Calculated properties

| Formula | System | Theory | Remark | Result |
|---|---|---|---|---|
| amorphous oxide with a metal composition of In:Ga:Zn = 1:4:1 | O atom (bonded to 3 Ga; 3.92 Å from the defect) at interstitial H (charge +1; as a hydroxyl; nearest metals Ga at 2.4 Å, Zn at 2.5 Å, Ga at 3.1 Å, Ga at 3.2 Å and Ga at 3.3 Å) | LAK on r²SCAN geometries | such values missed their lab check; a learned potential made the glass; includes a lasting rearrangement of the glass | quadrupole coupling C_Q of ¹⁷O 5.93 MHz |
| amorphous Ga-Zn oxide (Ga:Zn = 5:1) | O atom (bonded to 2 Ga and 1 Zn at 1.81 to 2.02 Å), defect-free, quenched sample 4 | r²SCAN with semicore states | such values missed their lab check; a learned potential made the glass | quadrupole coupling C_Q of ¹⁷O 5.31 MHz |
| amorphous oxide with a metal composition of In:Ga:Zn = 1:1:2 | O atom (bonded to 2 Ga and 1 Zn; 2.78 Å from the defect) at an O vacancy holding two H (charge 0; as two H on metals; the missing O was bonded to 1 Ga and 2 Zn; nearest metals Ga at 1.9 Å, Zn at 1.9 Å, Zn at 2.1 Å, Zn at 3.1 Å and Ga at 3.3 Å) | LAK on r²SCAN geometries | such values missed their lab check; a learned potential made the glass | quadrupole coupling C_Q of ¹⁷O 5.11 MHz |
| amorphous In-Ga-Zn oxide (In:Ga:Zn = 2:1:3) | O atom (bonded to 2 In and 1 Zn; 2.46 Å from the defect) at an O vacancy with two H 3.6 and 3.9 Å away (charge +2; as one H on metal and a hydroxyl; the missing O was bonded to 1 In and 3 Zn; the metals nearest to the vacant site are Zn at 1.7 Å, Zn at 2.2 Å, Zn at 2.2 Å, In at 2.5 Å and Zn at 3.0 Å) | LAK on r²SCAN geometries | such values missed their lab check; a learned potential made the glass | quadrupole coupling C_Q of ¹⁷O 5.12 MHz |
| amorphous In-Ga-Zn oxide (In:Ga:Zn = 4:1:1) | O atom (bonded to 2 In and 1 Ga; 2.90 Å from the defect) at an O vacancy holding one H (charge -1; as H on metal; the missing O was bonded to 3 In; nearest metals In at 1.4 Å, In at 2.2 Å, In at 2.6 Å, In at 3.6 Å and Ga at 3.8 Å) | LAK on r²SCAN geometries | such values missed their lab check; a learned potential made the glass; metals trap two of the electrons, and in HSE06 such forms are almost never as stable as charge +1; includes a lasting rearrangement of the glass | quadrupole coupling C_Q of ¹⁷O 5.27 MHz |
| amorphous oxide with a metal composition of In:Ga:Zn = 3:2:1 | O atom (bonded to 2 In and 1 Ga; 2.06 Å from the defect) at an O vacancy with one H 2.0 Å away (charge -1; as H on metal; the missing O was bonded to 3 In and 1 Ga; the metals nearest to the vacant site are Ga at 1.8 Å, In at 1.8 Å, In at 2.2 Å, In at 2.4 Å and Ga at 3.8 Å) | LAK on r²SCAN geometries | such values missed their lab check; a learned potential made the glass; it may ionize in a larger cell; metals trap two of the electrons, and in HSE06 such forms are almost never as stable as charge +1 | quadrupole coupling C_Q of ¹⁷O 5.85 MHz |
| amorphous oxide with a metal composition of In:Ga:Zn = 2:3:1 | O atom (bonded to 1 In and 2 Ga; 2.71 Å from the defect) at an O vacancy (charge +2; the missing O was bonded to 1 In, 2 Ga and 1 Zn; nearest metals In at 2.0 Å, Ga at 2.0 Å, Zn at 2.2 Å, Ga at 2.4 Å and Ga at 3.4 Å) | DFT (r2SCAN) | such values missed their lab check; a learned potential made the glass; includes a lasting rearrangement of the glass | quadrupole coupling C_Q of ¹⁷O 4.91 MHz; field-gradient asymmetry η 0.06 |
| amorphous InGaO_x (In/Ga = 1/2) | O atom (bonded to 3 In and 1 Ga at 1.95 to 2.24 Å), defect-free, quenched sample 3 | r²SCAN with semicore states | such values missed their lab check; a learned potential made the glass; the sign means little, as η is near 1 | quadrupole coupling C_Q of ¹⁷O 1.19 MHz |